## Tl2PdAs4Se8 in P-1
HSE06 results
calculated direct band gap: 1.10 eV
calculated Eg (with SOC): 1.04 eV

## Na2Pb2Te3 in R-3m, no. 166
HSE06 results
calculated direct band gap: 1.73 eV
calculated Eg (with SOC): 0.95 eV

## CuHg2GaS4 in I-4, no. 82
HSE06 results
calculated direct band gap: 0.98 eV
calculated Eg (with SOC): 0.97 eV

## LaHfTaO6 in P312, no. 149
r²SCANh results
calculated direct band gap: 5.82 eV
mass density: 7.68 g cm⁻³

## Bi2Ti2O7 in Cc
r²SCANh results
calculated direct band gap: 3.70 eV
calculated Eg (with SOC): 3.60 eV
mass density: 7.30 g cm⁻³
signed distance to the hull of all other phases (positive above): 24 meV per atom
experiment: Bi2Ti2O7 (Fd-3m): band gap 2.9 eV (powder); Bi2Ti2O7 (pyrochlore, Fd-3m): band gap 2.8 eV (approximate)

## MgIn2SnAs4 in I-42m, no. 121
HSE06 results
calculated direct band gap: 0.92 eV

## ZnMn2TaON3 in Cm, no. 8
HSE06 results
calculated direct band gap: 3.25 eV
mass density: 6.61 g cm⁻³
signed distance to the hull of all other phases (positive above): 5 meV per atom

## Pt4SnGe3Te4 in R3
HSE06 results
calculated direct band gap: 0.74 eV

## hafnium monosilicide in F-43m, no. 216
HSE06 results
calculated direct band gap: 0.55 eV
mass density: 6.15 g cm⁻³
signed distance to the hull of all other phases (positive above): 1388 meV per atom
experiment: HfSi (Pnma): density 10.28 g/cm³ (X-ray)

## K3CuO in Pm-3m
HSE06 results
calculated direct band gap: 1.56 eV

## N2O in Pnma
HSE06 results
calculated direct band gap: 7.64 eV

## AlCr(BO3)2 in R-3, no. 148
HSE06 results
calculated direct band gap: 5.16 eV